Calculated properties

crystal  space group  case  functional  result
Hf5C2N3  I4/mmm, #139  -  GGA-PBEsol  density of states N(E) averaged over approximately E_F ± 0.2 eV 0.232 states/eV per atom
FeBiSc2O6  Cm, #8  -2% equibiaxial strain in (001)  GGA-PBEsol  volume 16.5 Å³ per atom
Pb2Ag2ZrCa  P-62m, #189  at 2 GPa  GGA-PBE  unit cell dimension a 7.282 angstrom; c lattice constant 9.257 angstrom; density ρ 8.923 g/cm^3; average nearest-neighbor distance ⟨d_NN⟩ 2.935 angstrom; minimum distance from Pb to its nearest neighbors 2.835 angstrom; maximum first-shell Pb–neighbour separation r_max 3.247 angstrom
ordered Ge1.5Si0.5C  P6_3/mmc, #194  -  SevenNet-l3i5 (machine-learned potential)  volume 13.2 Å³ per atom